{"formula": "FrCaI3", "sg": "Cmcm", "xc": "HSE", "calculated lowest direct bandgap [eV]": 4.60}
{"formula": "KCoO2", "sg": "P3121", "xc": "r2SCAN+U", "calculated lowest direct bandgap [eV]": 1.95}
{"formula": "PbNiCo3O8", "sg": "C2/m", "xc": "r2SCAN+U", "calculated lowest direct bandgap [eV]": 0.56}
{"formula": "trilithium heptaphosphide (Li3P7)", "sg": "P63", "xc": "HSE", "calculated lowest direct bandgap [eV]": 3.23}
{"formula": "SrAuF", "sg": "P4/nmm", "xc": "HSEsol", "calculated lowest direct bandgap [eV]": 0.64, "calculated electronic band gap E_g with SOC included [eV]": 0.55, "ρ [g cm⁻³]": 8.34, "formation energy with respect to competing phases [meV atom⁻¹]": 122}
{"formula": "lithium nickel vanadate (LiNiVO4)", "sg": "Cmcm", "xc": "r2SCAN+U", "calculated lowest direct bandgap [eV]": 3.38}
{"formula": "Cs3ScO3", "sg": "C2/m", "xc": "HSE", "calculated lowest direct bandgap [eV]": 4.14}
{"formula": "CsNaCdTe2", "sg": "P3m1", "xc": "HSEsol", "calculated lowest direct bandgap [eV]": 1.39, "ρ [g cm⁻³]": 4.70, "formation energy with respect to competing phases [meV atom⁻¹]": 44}
{"formula": "Li3BiO3", "sg": "P-3", "xc": "HSE", "calculated lowest direct bandgap [eV]": 4.64, "ρ [g cm⁻³]": 4.14, "formation energy with respect to competing phases [meV atom⁻¹]": 46}
{"formula": "KNH2", "sg": "P21/m", "xc": "HSE", "calculated lowest direct bandgap [eV]": 3.68}
{"formula": "NaPt2InO6", "sg": "R3", "xc": "r2SCAN+rVV10", "calculated lowest direct bandgap [eV]": 1.90}
{"formula": "MnWO4", "sg": "Cc", "xc": "r2SCAN+U", "calculated lowest direct bandgap [eV]": 1.84}
{"formula": "In2SiCl6", "sg": "Fm-3m", "xc": "HSE", "calculated lowest direct bandgap [eV]": 3.75}
{"formula": "actinium oxyfluoride (AcOF)", "sg": "R-3m", "xc": "HSE", "calculated lowest direct bandgap [eV]": 5.88}
{"formula": "Na2AuSb", "sg": "Cmcm", "xc": "HSE", "calculated lowest direct bandgap [eV]": 0.72, "calculated electronic band gap E_g with SOC included [eV]": 0.53}
{"formula": "LiCaP7", "sg": "P213", "xc": "r2SCANh", "calculated lowest direct bandgap [eV]": 3.38, "ρ [g cm⁻³]": 2.03, "formation energy with respect to competing phases [meV atom⁻¹]": 2}